Calculated properties

- In2Zn2La3 [C2/m]: DFT-r2SCAN Vzz(Zn) -2.41 ×10²¹ V/m², ηQ(Zn) 0.01, absolute value of the nuclear quadrupole coupling constant of zinc 7.10 MHz, position of the highest-frequency peak in the zinc NQR spectrum 2.13 MHz, Vzz(In) 10.6 ×10²¹ V/m², ηQ(In) 0.97
- TaTi2ScC4 [I4/mmm]: DFT-r2SCAN Vzz(Sc) 1.72 ×10²¹ V/m², ηQ(Sc) 0.00, absolute value of the nuclear quadrupole coupling constant of scandium 9.17 MHz, position of the highest-frequency peak in the scandium NQR spectrum 1.96 MHz, Vzz(Ti) -0.20 ×10²¹ V/m², ηQ(Ti) 0.00